First-principles data

| Formula | System | Method | Remark | Result |
|---|---|---|---|---|
| silanol-terminated SiO$_{2}$ (α-cristobalite, (101) face) with 4.9 single ≡Si–OH sites per nm² | Hf atom (in C10H11HfO; bonded to O and 10 C, and to O of the surface) of the adsorbed product of the step O-Hf(C5H5)2Cl* + H2O → O-Hf(C5H5)2(OH)* + HCl (earlier: HfCp2Cl2 binds at O-H and loses Cl as HCl), coverage 0.61 per nm² | r2SCAN+rVV10 | the product may have lower forms | bond distance R(Hf–O) 2.00 angstrom; smallest bond length d(Hf–C) 2.51 angstrom; d$_{max}$(Hf–C) 2.54 angstrom; d(Hf–O_surf) 1.97 angstrom; height above the topmost non-hydrogen atom of the adsorbate-free surface 1.7 angstrom |
| gaseous methoxo(methyl)bis(methylcyclopentadienyl)hafnium (Hf(MeCp)2Me(OMe)) | Hf atom (bonded to O and 11 C), isolated molecule | r2SCAN+rVV10 | - | bond distance R(Hf–O) 1.93 angstrom; smallest bond length d(Hf–C) 2.26 angstrom; d$_{max}$(Hf–C) 2.55 angstrom |
| monoclinic HfO$_{2}$($\bar{1}$11) hydroxylated to 2.3 bridged and 2.3 terminal OH groups/nm² | Hf atom (in Cl2HHfO; bonded to O and 2 Cl, and to 3 O of the surface) of the adsorbed product of the step O-HfCl3* + H2O → O-HfCl2(OH)* + HCl (earlier: HfCl4 binds at O-H and loses Cl as HCl), coverage 0.76 per nm² | r2SCAN+rVV10 | the product may have lower forms | bond distance R(Hf–O) 2.08 angstrom; smallest bond length d(Hf–Cl) 2.35 angstrom; d$_{max}$(Hf–Cl) 2.60 angstrom; shortest adsorbate–surface Hf–O distance 1.98 angstrom; distance from Hf to the farthest surface O atom bonded to it 2.26 angstrom; height above the topmost non-hydrogen atom of the adsorbate-free surface 0.6 angstrom |